Relaxed structures from a DFT study of the N-terminated rock-salt TaN(111) / fcc Cu(111) junction

They can include metastable forms and reference structures, such as a clean host or a free molecule. Learned potentials proposed many of the starting structures, and made any amorphous part.

The stack (65 Cu, 36 N and 36 Ta atoms), relaxed in r2SCAN under constraints:
137
Lattice="9.2216 0 0 -4.6108 7.9861 0 0 0 32" pbc="T T F"
Ta 1.537 0.887 6.5
Ta 4.611 0.887 6.5
Ta 7.685 0.887 6.5
Ta 0 3.549 6.5
Ta 3.074 3.549 6.5
Ta 6.148 3.549 6.5
Ta -1.537 6.211 6.5
Ta 1.537 6.211 6.5
Ta 4.611 6.211 6.5
N 0 1.775 7.791
N 3.074 1.775 7.791
N 6.148 1.775 7.791
N -1.537 4.437 7.791
N 1.537 4.437 7.791
N 4.611 4.437 7.791
N -3.074 7.099 7.791
N 0 7.099 7.791
N 3.074 7.099 7.791
Ta 0 0 9.083
Ta 3.074 0 9.083
Ta 6.148 0 9.083
Ta -1.537 2.662 9.083
Ta 1.537 2.662 9.083
Ta 4.611 2.662 9.083
Ta -3.074 5.324 9.083
Ta 0 5.324 9.083
Ta 3.074 5.324 9.083
N 1.535 0.849 10.227
N 6.184 3.565 10.227
N 1.504 6.232 10.227
N 3.072 3.546 10.334
N 4.588 0.866 10.43
N 7.686 0.886 10.405
N -0.004 3.575 10.431
N -1.537 6.209 10.401
N 4.639 6.199 10.431
Ta 2.927 1.773 11.65
Ta 4.684 4.304 11.648
Ta 1.611 4.562 11.649
Ta 0.121 1.718 11.658
Ta 6.134 1.901 11.654
Ta -1.715 4.429 11.747
Ta 0.092 6.941 11.747
Ta 2.968 7.017 11.655
Ta -2.989 7.253 11.745
N 6.164 0.066 12.883
N -1.484 2.61 12.884
N 4.522 2.601 12.912
N 1.531 2.765 12.913
N -0.032 5.27 12.86
N 3.169 5.273 12.912
N -3.103 5.375 12.856
N -1.476 7.981 12.858
N 4.542 7.962 12.884
Ta 4.548 0.797 14.114
Ta -0.045 3.645 14.114
Ta 4.72 6.199 14.115
Ta 7.687 0.886 14.35
Ta 3.073 3.548 14.317
N 6.124 1.696 15.262
N -0.052 1.831 15.265
N 3.077 1.783 15.273
N 1.544 4.426 15.276
N 4.602 4.431 15.274
N 3.153 7.113 15.262
N -1.558 4.38 15.362
N -3.108 7.142 15.357
N 0.061 7.106 15.361
Ta 1.495 0.994 16.057
Ta 6.074 3.451 16.055
Ta -1.535 6.21 16.067
Ta 1.657 6.191 16.057
Cu 3.766 1.103 18.317
Cu 0.637 4.189 18.316
Cu -1.902 4.77 18.334
Cu 4.877 5.358 18.316
Cu -0.08 6.599 18.332
Cu -2.575 7.264 18.334
Cu 6.277 0.473 18.377
Cu -1.164 2.331 18.376
Cu 3.095 3.551 18.359
Cu 4.166 7.848 18.38
Cu 1.292 1.719 18.479
Cu 5.579 2.905 18.478
Cu 2.407 6.026 18.476
Cu 7.707 0.892 20.417
Cu 5.207 1.484 20.433
Cu 2.754 2.122 20.436
Cu 0.248 2.76 20.431
Cu 4.508 3.974 20.437
Cu 2.028 4.565 20.436
Cu -0.456 5.188 20.409
Cu -2.933 5.812 20.41
Cu 3.833 6.416 20.429
Cu -1.154 7.646 20.409
Cu 0.97 0.262 20.461
Cu 7.012 3.356 20.459
Cu 1.309 7.043 20.457
Cu 4.866 0.07 22.489
Cu 2.395 0.682 22.472
Cu -0.098 1.305 22.472
Cu 6.642 1.905 22.471
Cu 4.165 2.53 22.477
Cu 1.681 3.138 22.476
Cu -0.8 3.76 22.488
Cu 5.936 4.374 22.473
Cu 3.449 4.987 22.478
Cu 0.967 5.595 22.472
Cu -1.512 6.213 22.463
Cu 5.229 6.822 22.488
Cu 2.751 7.442 22.471
Cu 6.295 0.485 24.516
Cu 3.813 1.099 24.516
Cu 1.33 1.713 24.516
Cu -1.153 2.327 24.516
Cu 5.586 2.942 24.516
Cu 3.103 3.556 24.516
Cu 0.621 4.17 24.516
Cu -1.862 4.785 24.516
Cu 4.876 5.399 24.516
Cu 2.394 6.013 24.516
Cu -0.089 6.628 24.516
Cu -2.571 7.242 24.516
Cu 4.167 7.856 24.516
Cu 0.975 0.28 26.564
Cu 7.714 0.894 26.564
Cu 5.231 1.508 26.564
Cu 2.749 2.123 26.564
Cu 0.266 2.737 26.564
Cu 7.004 3.351 26.564
Cu 4.522 3.966 26.564
Cu 2.039 4.58 26.564
Cu -0.443 5.194 26.564
Cu -2.926 5.809 26.564
Cu 3.813 6.423 26.564
Cu 1.33 7.037 26.564
Cu -1.153 7.651 26.564

The stack (65 Cu, 36 N and 36 Ta atoms), relaxed in r2SCAN under constraints:
137
Lattice="9.2216 0 0 -4.6108 7.9861 0 0 0 32" pbc="T T F"
Ta 1.537 0.887 6.5
Ta 4.611 0.887 6.5
Ta 7.685 0.887 6.5
Ta 0 3.549 6.5
Ta 3.074 3.549 6.5
Ta 6.148 3.549 6.5
Ta -1.537 6.211 6.5
Ta 1.537 6.211 6.5
Ta 4.611 6.211 6.5
N 0 1.775 7.791
N 3.074 1.775 7.791
N 6.148 1.775 7.791
N -1.537 4.437 7.791
N 1.537 4.437 7.791
N 4.611 4.437 7.791
N -3.074 7.099 7.791
N 0 7.099 7.791
N 3.074 7.099 7.791
Ta 0 0 9.083
Ta 3.074 0 9.083
Ta 6.148 0 9.083
Ta -1.537 2.662 9.083
Ta 1.537 2.662 9.083
Ta 4.611 2.662 9.083
Ta -3.074 5.324 9.083
Ta 0 5.324 9.083
Ta 3.074 5.324 9.083
N 1.494 0.874 10.253
N 3.067 3.545 10.325
N 6.185 3.52 10.254
N -1.539 6.207 10.344
N 1.546 6.253 10.253
N 4.625 0.871 10.417
N 7.684 0.884 10.39
N -0.013 3.541 10.416
N 4.617 6.226 10.418
Ta 2.953 1.762 11.632
Ta 4.675 4.33 11.626
Ta 1.594 4.546 11.636
Ta 0.084 1.634 11.745
Ta 6.223 1.914 11.742
Ta -1.74 4.493 11.732
Ta 0.051 6.888 11.728
Ta 2.913 7.089 11.744
Ta -2.921 7.244 11.727
N 6.117 0.026 12.846
N -1.496 2.67 12.848
N 4.6 7.941 12.847
N 3.176 0.008 12.865
N 4.54 2.617 12.886
N 1.537 2.74 12.888
N -0.04 5.226 12.866
N 3.146 5.28 12.89
N 6.085 5.401 12.861
Ta 4.652 0.784 14.065
Ta -0.106 3.558 14.068
Ta 4.678 6.294 14.067
Ta 3.075 3.545 14.346
N 0.014 1.82 15.348
N 3.163 1.803 15.273
N 6.101 1.757 15.344
N 1.522 4.338 15.274
N -1.58 4.385 15.34
N 4.541 4.492 15.27
N 0.069 7.08 15.334
N 3.114 7.059 15.346
N -3.089 7.158 15.331
Ta 7.686 0.882 16.046
Ta 1.623 0.991 16.079
Ta 6.011 3.562 16.076
Ta 1.593 6.078 16.076
Ta -1.532 6.21 16.058
Cu 3.776 1.09 18.335
Cu 0.646 4.2 18.336
Cu -1.89 4.77 18.347
Cu 4.906 5.359 18.335
Cu -0.067 6.592 18.34
Cu -2.556 7.268 18.344
Cu 6.317 0.445 18.384
Cu -1.184 2.318 18.382
Cu 3.111 3.552 18.367
Cu 4.191 7.885 18.381
Cu 1.309 1.731 18.498
Cu 5.586 2.898 18.495
Cu 2.432 6.021 18.489
Cu 0.256 2.762 20.45
Cu -0.448 5.186 20.429
Cu -2.916 5.822 20.43
Cu 3.852 6.425 20.446
Cu -1.131 7.642 20.428
Cu 0.988 0.264 20.482
Cu 7.723 0.892 20.474
Cu 5.229 1.478 20.453
Cu 2.772 2.122 20.451
Cu 7.024 3.358 20.48
Cu 4.524 3.976 20.452
Cu 2.046 4.566 20.45
Cu 1.324 7.038 20.479
Cu 4.884 0.071 22.512
Cu 2.416 0.684 22.492
Cu -0.076 1.307 22.5
Cu 6.656 1.913 22.499
Cu 4.18 2.532 22.496
Cu 1.698 3.14 22.494
Cu -0.785 3.76 22.512
Cu 5.948 4.381 22.492
Cu 3.465 4.986 22.495
Cu 0.981 5.592 22.492
Cu -1.496 6.214 22.484
Cu 5.244 6.825 22.512
Cu 2.764 7.439 22.499
Cu 6.311 0.488 24.538
Cu 3.829 1.102 24.538
Cu 1.346 1.716 24.538
Cu -1.137 2.33 24.538
Cu 5.602 2.945 24.538
Cu 3.119 3.559 24.538
Cu 0.637 4.173 24.538
Cu -1.846 4.788 24.538
Cu 4.892 5.402 24.538
Cu 2.41 6.016 24.538
Cu -0.073 6.631 24.538
Cu -2.555 7.245 24.538
Cu 4.183 7.859 24.538
Cu 0.991 0.283 26.586
Cu 7.73 0.897 26.586
Cu 5.247 1.511 26.586
Cu 2.765 2.126 26.586
Cu 0.282 2.74 26.586
Cu 7.02 3.354 26.586
Cu 4.538 3.969 26.586
Cu 2.055 4.583 26.586
Cu -0.427 5.197 26.586
Cu -2.91 5.812 26.586
Cu 3.829 6.426 26.586
Cu 1.346 7.04 26.586
Cu -1.137 7.654 26.586

One of the parted halves (36 N and 36 Ta atoms), relaxed in r2SCAN with the first 27 atoms held:
72
Lattice="9.2216 0 0 -4.6108 7.9861 0 0 0 32" pbc="T T F"
Ta 1.537 0.887 6.5
Ta 4.611 0.887 6.5
Ta 7.685 0.887 6.5
Ta 0 3.549 6.5
Ta 3.074 3.549 6.5
Ta 6.148 3.549 6.5
Ta -1.537 6.211 6.5
Ta 1.537 6.211 6.5
Ta 4.611 6.211 6.5
N 0 1.775 7.791
N 3.074 1.775 7.791
N 6.148 1.775 7.791
N -1.537 4.437 7.791
N 1.537 4.437 7.791
N 4.611 4.437 7.791
N -3.074 7.099 7.791
N 0 7.099 7.791
N 3.074 7.099 7.791
Ta 0 0 9.083
Ta 3.074 0 9.083
Ta 6.148 0 9.083
Ta -1.537 2.662 9.083
Ta 1.537 2.662 9.083
Ta 4.611 2.662 9.083
Ta -3.074 5.324 9.083
Ta 0 5.324 9.083
Ta 3.074 5.324 9.083
N 1.559 0.881 10.214
N 1.58 6.176 10.238
N 5.956 3.658 10.323
N 7.783 0.805 10.403
N 4.548 0.911 10.404
N 0.124 3.508 10.405
N 3.078 3.554 10.406
N 4.605 6.2 10.412
N -1.582 6.251 10.401
Ta 6.237 1.849 11.49
Ta -1.56 4.322 11.489
Ta 0.114 7.037 11.629
Ta 0.15 1.686 11.697
Ta 2.941 1.722 11.707
Ta 1.574 4.571 11.75
Ta 2.966 7 11.739
Ta -3.092 7.238 11.694
Ta 4.567 4.458 11.873
N -1.451 2.61 12.834
N -0.106 5.283 12.848
N -3.008 5.359 12.848
N 6.136 0.113 12.854
N 4.618 2.588 12.852
N 1.523 2.725 12.947
N -1.468 7.941 12.876
N 4.538 7.959 12.937
N 2.918 5.418 13.089
Ta 3.132 3.593 14.138
Ta 4.602 6.135 14.135
Ta 4.547 0.938 14.207
Ta 7.652 0.854 14.226
Ta 0.016 3.596 14.202
Ta -1.609 6.233 14.221
N -0.01 7.102 15.23
N 6.132 1.749 15.282
N -0.057 1.806 15.251
N 3.076 1.776 15.293
N 1.49 4.4 15.303
N -1.527 4.459 15.281
N -3.075 7.096 15.289
N 3.083 7.156 15.306
N 4.564 4.465 15.369
Ta 1.497 0.91 15.904
Ta 6.139 3.552 15.906
Ta 1.529 6.213 15.889

One of the parted halves (36 N and 36 Ta atoms), relaxed in r2SCAN with the first 27 atoms held:
72
Lattice="9.2216 0 0 -4.6108 7.9861 0 0 0 32" pbc="T T F"
Ta 1.537 0.887 6.5
Ta 4.611 0.887 6.5
Ta 7.685 0.887 6.5
Ta 0 3.549 6.5
Ta 3.074 3.549 6.5
Ta 6.148 3.549 6.5
Ta -1.537 6.211 6.5
Ta 1.537 6.211 6.5
Ta 4.611 6.211 6.5
N 0 1.775 7.791
N 3.074 1.775 7.791
N 6.148 1.775 7.791
N -1.537 4.437 7.791
N 1.537 4.437 7.791
N 4.611 4.437 7.791
N -3.074 7.099 7.791
N 0 7.099 7.791
N 3.074 7.099 7.791
Ta 0 0 9.083
Ta 3.074 0 9.083
Ta 6.148 0 9.083
Ta -1.537 2.662 9.083
Ta 1.537 2.662 9.083
Ta 4.611 2.662 9.083
Ta -3.074 5.324 9.083
Ta 0 5.324 9.083
Ta 3.074 5.324 9.083
N 7.727 0.87 10.229
N 1.604 0.946 10.342
N 0.079 3.456 10.347
N 3.111 3.58 10.323
N 4.591 6.126 10.316
N 4.475 0.958 10.398
N 6.02 3.622 10.399
N 1.667 6.142 10.365
N -1.686 6.307 10.369
Ta -1.483 4.449 11.444
Ta 0.034 7.047 11.435
Ta 6.205 1.735 11.485
Ta -3.26 7.197 11.649
Ta 3.174 7.202 11.65
Ta -0.031 1.638 11.656
Ta 1.553 4.343 11.728
Ta 3.029 1.933 11.793
Ta 4.523 4.479 11.827
N 6.136 0.024 12.889
N 4.788 2.634 12.907
N 7.653 2.667 12.866
N -2.977 5.322 12.885
N -0.041 5.347 12.884
N 2.877 5.497 12.92
N -1.553 7.968 12.874
N 1.354 2.533 13.024
N -0.046 0.105 13.127
Ta 3.045 3.585 14.04
Ta 4.532 6.161 14.136
Ta 4.508 0.984 14.268
Ta 0.021 3.601 14.295
Ta 6.041 3.571 14.399
Ta -1.619 6.238 14.364
Ta 1.526 6.225 14.415
Ta 1.463 0.943 14.531
Ta 7.645 0.893 14.463
N 6.101 1.775 15.248
N -1.569 4.455 15.189
N 1.465 4.477 15.226
N 4.602 4.483 15.226
N -3.106 7.111 15.235
N -0.054 7.14 15.165
N -0.09 1.842 15.327
N 3.049 1.779 15.25
N 3.017 7.133 15.272

One of the parted halves (65 Cu atoms), relaxed in r2SCAN with the first 26 atoms held:
65
Lattice="9.2216 0 0 -4.6108 7.9861 0 0 0 32" pbc="T T F"
Cu 6.295 0.485 24.516
Cu 3.813 1.099 24.516
Cu 1.33 1.713 24.516
Cu -1.153 2.327 24.516
Cu 5.586 2.942 24.516
Cu 3.103 3.556 24.516
Cu 0.621 4.17 24.516
Cu -1.862 4.785 24.516
Cu 4.876 5.399 24.516
Cu 2.394 6.013 24.516
Cu -0.089 6.628 24.516
Cu -2.571 7.242 24.516
Cu 4.167 7.856 24.516
Cu 0.975 0.28 26.564
Cu 7.714 0.894 26.564
Cu 5.231 1.508 26.564
Cu 2.749 2.123 26.564
Cu 0.266 2.737 26.564
Cu 7.004 3.351 26.564
Cu 4.522 3.966 26.564
Cu 2.039 4.58 26.564
Cu -0.443 5.194 26.564
Cu -2.926 5.809 26.564
Cu 3.813 6.423 26.564
Cu 1.33 7.037 26.564
Cu -1.153 7.651 26.564
Cu 6.292 0.487 18.413
Cu 3.809 1.103 18.411
Cu 1.327 1.717 18.411
Cu -1.156 2.331 18.413
Cu 5.582 2.945 18.414
Cu 3.099 3.561 18.411
Cu 0.618 4.174 18.411
Cu -1.866 4.789 18.409
Cu 4.873 5.404 18.41
Cu 2.391 6.017 18.411
Cu -0.093 6.631 18.41
Cu -2.575 7.246 18.408
Cu 4.165 7.861 18.411
Cu 0.973 0.284 20.432
Cu 7.709 0.898 20.434
Cu 5.228 1.512 20.434
Cu 2.746 2.128 20.434
Cu 0.264 2.741 20.434
Cu 7.002 3.356 20.434
Cu 4.519 3.971 20.434
Cu 2.037 4.585 20.433
Cu -0.448 5.198 20.433
Cu -2.93 5.813 20.431
Cu 3.81 6.427 20.433
Cu 1.326 7.04 20.434
Cu -1.156 7.655 20.433
Cu 4.874 0.076 22.475
Cu 2.391 0.691 22.475
Cu -0.092 1.305 22.474
Cu 6.648 1.92 22.476
Cu 4.166 2.534 22.476
Cu 1.683 3.15 22.475
Cu -0.801 3.763 22.475
Cu 5.938 4.378 22.475
Cu 3.457 4.992 22.476
Cu 0.973 5.606 22.475
Cu -1.511 6.22 22.475
Cu 5.229 6.834 22.474
Cu 2.746 7.448 22.475

The stack (65 Cu, 36 N and 36 Ta atoms), relaxed in r2SCAN under constraints:
137
Lattice="9.2216 0 0 -4.6108 7.9861 0 0 0 32" pbc="T T F"
Ta 1.537 0.887 6.5
Ta 4.611 0.887 6.5
Ta 7.685 0.887 6.5
Ta 0 3.549 6.5
Ta 3.074 3.549 6.5
Ta 6.148 3.549 6.5
Ta -1.537 6.211 6.5
Ta 1.537 6.211 6.5
Ta 4.611 6.211 6.5
N 0 1.775 7.791
N 3.074 1.775 7.791
N 6.148 1.775 7.791
N -1.537 4.437 7.791
N 1.537 4.437 7.791
N 4.611 4.437 7.791
N -3.074 7.099 7.791
N 0 7.099 7.791
N 3.074 7.099 7.791
Ta 0 0 9.083
Ta 3.074 0 9.083
Ta 6.148 0 9.083
Ta -1.537 2.662 9.083
Ta 1.537 2.662 9.083
Ta 4.611 2.662 9.083
Ta -3.074 5.324 9.083
Ta 0 5.324 9.083
Ta 3.074 5.324 9.083
N 1.537 0.887 10.374
N 4.611 0.887 10.374
N 7.685 0.887 10.374
N 0 3.549 10.374
N 3.074 3.549 10.374
N 6.148 3.549 10.374
N -1.537 6.211 10.374
N 1.537 6.211 10.374
N 4.611 6.211 10.374
Ta 0 1.775 11.665
Ta 3.074 1.775 11.665
Ta 6.148 1.775 11.665
Ta -1.537 4.437 11.665
Ta 1.537 4.437 11.665
Ta 4.611 4.437 11.665
Ta -3.074 7.099 11.665
Ta 0 7.099 11.665
Ta 3.074 7.099 11.665
N 0 0 12.957
N 3.074 0 12.957
N 6.148 0 12.957
N -1.537 2.662 12.957
N 1.537 2.662 12.957
N 4.611 2.662 12.957
N -3.074 5.324 12.957
N 0 5.324 12.957
N 3.074 5.324 12.957
Ta 4.611 0.919 14.247
Ta 3.102 3.534 14.247
Ta 6.118 3.534 14.248
Ta 1.555 0.911 14.254
Ta 7.654 0.891 14.255
Ta -0.015 3.541 14.264
Ta -1.539 6.228 14.265
Ta 1.552 6.203 14.265
Ta 4.623 6.183 14.254
N -0.013 1.778 15.329
N 1.527 4.426 15.28
N -1.542 4.451 15.281
N -3.066 7.109 15.331
N 0.013 7.097 15.28
N 3.077 7.089 15.33
N 3.073 1.769 15.404
N 6.153 1.78 15.405
N 4.604 4.44 15.407
Cu 6.735 0.715 17.184
Cu 4.214 1.232 17.17
Cu 1.868 1.807 17.185
Cu -0.54 2.415 17.184
Cu 6.056 3.033 17.169
Cu 3.576 3.732 17.171
Cu 1.151 4.355 17.197
Cu -1.413 4.82 17.196
Cu 5.244 5.477 17.185
Cu 2.798 6.313 17.186
Cu 0.273 6.806 17.196
Cu -2.245 7.255 17.185
Cu 0.006 0.004 17.3
Cu 5.327 0.226 19.202
Cu 2.85 0.769 19.211
Cu 0.403 1.439 19.248
Cu 7.139 2.085 19.21
Cu 4.614 2.665 19.202
Cu 2.146 3.269 19.203
Cu -0.322 3.895 19.207
Cu 6.37 4.501 19.202
Cu 3.855 5.142 19.211
Cu 1.407 5.762 19.208
Cu -1.074 6.325 19.207
Cu -3.564 6.928 19.249
Cu 3.173 7.618 19.249
Cu 1.427 0.407 21.275
Cu 8.162 1.038 21.275
Cu 5.681 1.648 21.257
Cu 3.196 2.249 21.257
Cu 0.716 2.876 21.272
Cu -1.77 3.495 21.264
Cu 4.96 4.102 21.257
Cu 2.476 4.711 21.265
Cu 0.002 5.328 21.268
Cu -2.479 5.936 21.272
Cu 4.248 6.556 21.275
Cu 1.768 7.173 21.272
Cu -0.701 7.779 21.264
Cu 9.219 0.002 23.306
Cu 6.737 0.616 23.306
Cu 4.254 1.23 23.306
Cu 1.771 1.845 23.306
Cu -0.712 2.459 23.306
Cu 6.027 3.073 23.306
Cu 3.545 3.688 23.306
Cu 1.062 4.302 23.306
Cu -1.421 4.916 23.306
Cu 5.318 5.531 23.306
Cu 2.835 6.145 23.306
Cu 0.352 6.759 23.306
Cu -2.13 7.373 23.306
Cu 5.318 0.206 25.354
Cu 2.835 0.821 25.354
Cu 0.352 1.435 25.354
Cu 7.091 2.049 25.354
Cu 4.609 2.664 25.354
Cu 2.126 3.278 25.354
Cu -0.357 3.892 25.354
Cu 6.382 4.507 25.354
Cu 3.899 5.121 25.354
Cu 1.416 5.735 25.354
Cu -1.066 6.35 25.354
Cu -3.549 6.964 25.354
Cu 3.19 7.578 25.354

The stack (65 Cu, 36 N and 36 Ta atoms), relaxed in r2SCAN under constraints:
137
Lattice="9.2216 0 0 -4.6108 7.9861 0 0 0 32" pbc="T T F"
Ta 1.537 0.887 6.5
Ta 4.611 0.887 6.5
Ta 7.685 0.887 6.5
Ta 0 3.549 6.5
Ta 3.074 3.549 6.5
Ta 6.148 3.549 6.5
Ta -1.537 6.211 6.5
Ta 1.537 6.211 6.5
Ta 4.611 6.211 6.5
N 0 1.775 7.791
N 3.074 1.775 7.791
N 6.148 1.775 7.791
N -1.537 4.437 7.791
N 1.537 4.437 7.791
N 4.611 4.437 7.791
N -3.074 7.099 7.791
N 0 7.099 7.791
N 3.074 7.099 7.791
Ta 0 0 9.083
Ta 3.074 0 9.083
Ta 6.148 0 9.083
Ta -1.537 2.662 9.083
Ta 1.537 2.662 9.083
Ta 4.611 2.662 9.083
Ta -3.074 5.324 9.083
Ta 0 5.324 9.083
Ta 3.074 5.324 9.083
N 1.537 0.887 10.374
N 4.611 0.887 10.374
N 7.685 0.887 10.374
N 0 3.549 10.374
N 3.074 3.549 10.374
N 6.148 3.549 10.374
N -1.537 6.211 10.374
N 1.537 6.211 10.374
N 4.611 6.211 10.374
Ta 0 1.775 11.665
Ta 3.074 1.775 11.665
Ta 6.148 1.775 11.665
Ta -1.537 4.437 11.665
Ta 1.537 4.437 11.665
Ta 4.611 4.437 11.665
Ta -3.074 7.099 11.665
Ta 0 7.099 11.665
Ta 3.074 7.099 11.665
N 0 0 12.957
N 3.074 0 12.957
N 6.148 0 12.957
N -1.537 2.662 12.957
N 1.537 2.662 12.957
N 4.611 2.662 12.957
N -3.074 5.324 12.957
N 0 5.324 12.957
N 3.074 5.324 12.957
Ta 7.684 0.921 14.247
Ta -0.031 3.534 14.247
Ta 6.178 3.534 14.247
Ta 1.503 0.892 14.256
Ta 4.631 0.913 14.255
Ta 3.058 3.542 14.265
Ta -1.525 6.18 14.254
Ta 1.536 6.227 14.266
Ta 4.626 6.202 14.268
N 3.061 1.779 15.328
N 4.598 4.425 15.278
N 1.532 4.453 15.28
N -3.071 7.089 15.327
N 0.008 7.109 15.328
N 3.089 7.096 15.277
N 0.006 1.781 15.406
N 6.147 1.768 15.407
N -1.545 4.441 15.41
Cu 0.563 0.721 17.189
Cu 7.273 1.246 17.184
Cu 4.937 1.825 17.189
Cu 2.514 2.412 17.181
Cu -0.105 3.033 17.185
Cu 6.65 3.735 17.185
Cu 4.219 4.36 17.193
Cu 1.654 4.826 17.193
Cu -0.904 5.47 17.189
Cu -3.343 6.314 17.182
Cu 3.339 6.812 17.193
Cu 0.815 7.274 17.182
Cu 3.068 0.011 17.281
Cu 4.494 0.43 19.239
Cu 1.994 1.034 19.239
Cu -0.509 1.637 19.229
Cu 6.268 2.295 19.23
Cu 3.813 2.894 19.207
Cu 1.32 3.451 19.203
Cu -1.161 4.084 19.23
Cu 5.576 4.761 19.203
Cu 3.07 5.334 19.191
Cu 0.584 5.91 19.208
Cu -1.889 6.553 19.239
Cu 4.813 7.198 19.207
Cu 2.314 7.79 19.203
Cu 8.379 0.207 21.268
Cu 5.908 0.835 21.272
Cu 3.425 1.449 21.27
Cu 0.938 2.051 21.272
Cu -1.539 2.67 21.279
Cu 5.201 3.299 21.268
Cu 2.72 3.9 21.26
Cu 0.246 4.505 21.268
Cu -2.241 5.125 21.272
Cu 4.488 5.744 21.259
Cu 2.006 6.353 21.26
Cu -0.469 6.969 21.27
Cu -2.963 7.58 21.269
Cu 3.075 0.011 23.307
Cu 0.592 0.625 23.307
Cu 7.331 1.239 23.307
Cu 4.848 1.854 23.307
Cu 2.366 2.468 23.307
Cu -0.117 3.082 23.307
Cu 6.622 3.697 23.307
Cu 4.139 4.311 23.307
Cu 1.656 4.925 23.307
Cu -0.826 5.54 23.307
Cu -3.309 6.154 23.307
Cu 3.43 6.768 23.307
Cu 0.947 7.383 23.307
Cu 4.494 0.42 25.355
Cu 2.011 1.035 25.355
Cu -0.472 1.649 25.355
Cu 6.267 2.263 25.355
Cu 3.784 2.878 25.355
Cu 1.302 3.492 25.355
Cu -1.181 4.106 25.355
Cu 5.558 4.721 25.355
Cu 3.075 5.335 25.355
Cu 0.592 5.949 25.355
Cu -1.89 6.564 25.355
Cu 4.848 7.178 25.355
Cu 2.366 7.792 25.355

The stack (65 Cu, 36 N and 36 Ta atoms), relaxed in r2SCAN under constraints:
137
Lattice="9.2216 0 0 -4.6108 7.9861 0 0 0 32" pbc="T T F"
Ta 1.537 0.887 6.5
Ta 4.611 0.887 6.5
Ta 7.685 0.887 6.5
Ta 0 3.549 6.5
Ta 3.074 3.549 6.5
Ta 6.148 3.549 6.5
Ta -1.537 6.211 6.5
Ta 1.537 6.211 6.5
Ta 4.611 6.211 6.5
N 0 1.775 7.791
N 3.074 1.775 7.791
N 6.148 1.775 7.791
N -1.537 4.437 7.791
N 1.537 4.437 7.791
N 4.611 4.437 7.791
N -3.074 7.099 7.791
N 0 7.099 7.791
N 3.074 7.099 7.791
Ta 0 0 9.083
Ta 3.074 0 9.083
Ta 6.148 0 9.083
Ta -1.537 2.662 9.083
Ta 1.537 2.662 9.083
Ta 4.611 2.662 9.083
Ta -3.074 5.324 9.083
Ta 0 5.324 9.083
Ta 3.074 5.324 9.083
N 1.537 0.887 10.374
N 4.611 0.887 10.374
N 7.685 0.887 10.374
N 0 3.549 10.374
N 3.074 3.549 10.374
N 6.148 3.549 10.374
N -1.537 6.211 10.374
N 1.537 6.211 10.374
N 4.611 6.211 10.374
Ta 0 1.775 11.665
Ta 3.074 1.775 11.665
Ta 6.148 1.775 11.665
Ta -1.537 4.437 11.665
Ta 1.537 4.437 11.665
Ta 4.611 4.437 11.665
Ta -3.074 7.099 11.665
Ta 0 7.099 11.665
Ta 3.074 7.099 11.665
N 0 0 12.957
N 3.074 0 12.957
N 6.148 0 12.957
N -1.537 2.662 12.957
N 1.537 2.662 12.957
N 4.611 2.662 12.957
N -3.074 5.324 12.957
N 0 5.324 12.957
N 3.074 5.324 12.957
Ta 4.613 0.921 14.246
Ta 3.104 3.534 14.247
Ta 6.12 3.532 14.25
Ta 1.555 0.911 14.262
Ta 7.651 0.895 14.253
Ta -0.019 3.542 14.264
Ta -1.538 6.225 14.26
Ta 1.549 6.203 14.275
Ta 4.626 6.18 14.257
N -0.014 1.779 15.33
N 1.524 4.426 15.274
N -1.542 4.453 15.286
N -3.066 7.106 15.336
N 0.014 7.098 15.279
N 3.076 7.088 15.317
N 3.075 1.768 15.404
N 6.154 1.781 15.41
N 4.604 4.442 15.408
Cu 6.743 0.77 17.187
Cu 4.245 1.286 17.181
Cu 1.914 1.873 17.193
Cu -0.525 2.457 17.177
Cu 6.075 3.086 17.196
Cu 3.625 3.79 17.183
Cu 1.183 4.399 17.194
Cu -1.389 4.866 17.193
Cu 5.284 5.537 17.198
Cu 2.845 6.367 17.183
Cu 0.299 6.845 17.194
Cu -2.218 7.321 17.18
Cu 0.04 0.071 17.296
Cu 1.466 0.479 19.247
Cu 8.175 1.086 19.242
Cu 5.678 1.687 19.233
Cu 3.239 2.347 19.23
Cu 0.779 2.938 19.206
Cu -1.713 3.501 19.208
Cu 5.025 4.14 19.235
Cu 2.54 4.81 19.201
Cu 0.035 5.379 19.193
Cu -2.448 5.962 19.212
Cu 4.294 6.606 19.246
Cu 1.776 7.247 19.206
Cu -0.718 7.839 19.203
Cu 5.344 0.259 21.27
Cu 2.874 0.888 21.275
Cu 0.389 1.499 21.272
Cu 7.123 2.104 21.276
Cu 4.647 2.723 21.282
Cu 2.165 3.349 21.269
Cu -0.315 3.95 21.262
Cu 6.432 4.558 21.272
Cu 3.943 5.177 21.275
Cu 1.452 5.795 21.26
Cu -1.029 6.405 21.262
Cu -3.505 7.02 21.274
Cu 3.221 7.633 21.273
Cu 0.038 0.065 23.309
Cu 6.777 0.679 23.309
Cu 4.294 1.294 23.309
Cu 1.811 1.908 23.309
Cu -0.672 2.522 23.309
Cu 6.067 3.137 23.309
Cu 3.584 3.751 23.309
Cu 1.102 4.365 23.309
Cu -1.381 4.98 23.309
Cu 5.358 5.594 23.309
Cu 2.875 6.208 23.309
Cu 0.392 6.822 23.309
Cu -2.09 7.437 23.309
Cu 1.456 0.475 25.357
Cu 8.195 1.089 25.357
Cu 5.713 1.703 25.357
Cu 3.23 2.317 25.357
Cu 0.747 2.932 25.357
Cu -1.736 3.546 25.357
Cu 5.003 4.16 25.357
Cu 2.52 4.775 25.357
Cu 0.038 5.389 25.357
Cu -2.445 6.003 25.357
Cu 4.294 6.618 25.357
Cu 1.811 7.232 25.357
Cu -0.672 7.846 25.357
